Simulation summary

formula, system, method, remark, vertical level above valence band of β-Ga2O3 (charge +1 to 0) [eV], "structural relaxation energy after vertical charging, q = +1 to q = 0 [eV]", ΔQ (+1/0) [amu^½ Å]
O vacancy defect near the interface of an amorphous SiO₂ film with a β-Ga₂O₃(010) substrate, "3.1 Å into the amorphous SiO2 from interface 1, at a site bonded to 2 Si", HSE06, one site in one model; a metastable level; a nearby site is lower; a lower state of another sort isn't counted; this method missed its lab check, 3.20, 2.07, 2.5